Within PBEsol, In3Ga2Al2Sb7 (indium gallium aluminum antimonide) in R3m, No. 160 is found to have a ΔE_f of -0.1 eV/atom.
PbRuTeO6 in P312, No. 149 was studied in MACE-MPA-0 (machine-learned potential), where its frequency of the lowest Γ-point optical mode (negative values denote imaginary frequencies) equals 67.72 1/cm.
Within r²SCAN, HgZnCdSe3 in Cc (+2% uniaxial strain along [010], other dimensions held) is found to have an elastic strain energy of 2.833 meV/atom and a uniaxial tensile stress (negative in compression) of 1.673 GPa.
Within LAK, NiSi (nickel silicide) in P4/nmm, No. 129 is found to have a ΔE_f of -0.3 eV/atom. As measured, NiSi (Pnma) has a formation enthalpy of -20.6 kcal/mol (298 K).
Within LDA, Au2In3 intermetallic in P-3m1, No. 164 is found to have a ΔE_f of -0.2 eV/atom.
Within PET-OMAD-S (machine-learned potential), W3Zn2CdIn6 intermetallic in Fmmm, No. 69 is found to have a mean atomic volume of 18 Å³/atom.
Within PBEsol, InAl3AsSb3 in R3m, No. 160 is found to have a single-crystal elastic constant C13 of 29.63 GPa, a single-crystal elastic constant C33 of 103.2 GPa, a single-crystal elastic constant C44 of 24.87 GPa, a VRH Poisson's ratio of 0.277, an empirical-model Hv of 4.273 GPa and an aggregate compressional wave velocity V_P of 4.481 km s⁻¹.
Sc4As3Se in Pm-3m, No. 221 was studied in LDA, where its frequency of the lowest Γ-point optical mode (negative values denote imaginary frequencies) equals 107.2 1/cm.
Within r²SCAN, TaWCN in Pmn21 is found to have a λ_e-ph of 0.296 and an electron mean free path λ (300 K) of 8.767 nm.
Within r²SCAN, Ga3P2As in P3m1, No. 156 is found to have a ΔE_f of -0.5 eV/atom.
TaSe2 in P-6m2 (-3% biaxial strain in the (0001) plane) was studied in r2SCAN+D3(BJ), where its a equals 3.344 Å, its c lattice constant equals 25.91 Å, its crystal density equals 8.967 g cm⁻³, its ⟨d_NN⟩ equals 2.568 Å, its minimum distance from Se to its nearest neighbors equals 2.566 Å and its d_max from Se to its first coordination shell equals 2.570 Å. Experimentally, unstrained TaSe2 (4Ha, P-6m2) has a = 3.43 Å and a density of 8.665 g/cm³.
BeTe (beryllium telluride) in P42/mnm, No. 136 was studied in SevenNet-0 (machine-learned potential), where its ΔE_f equals -0.4 eV/atom.
Within PBEsol, Be2SnPbPAs3 in P1, No. 1 is found to have a near-Fermi-level density of states (DOS, window half-width ≈ 0.4 eV) of 0.064 states/eV per atom and an energy of mixing ΔE_mix (reference states: Be2Sn2PAs3 and Be2Pb2PAs3, both in space group C2) of 1.175 meV/atom.
Pt6AgSb (platinum silver antimonide) in Fm-3m, No. 225 was studied in PET-OMat-S (machine-learned potential), where its mean atomic volume equals 16 Å³/atom.
BeHg2Zn2Se5 (beryllium mercury zinc selenide) in I-4m2, No. 119 (ε_[100] = -2.4%, uniaxial) was studied in PBEsol, where its frequency of the lowest Γ-point optical mode (negative values denote imaginary frequencies) equals 23.00 1/cm.
Within r²SCAN, Lu2Se3 (lutetium selenide) in C2/c, No. 15 is found to have a mean atomic volume of 27 Å³/atom.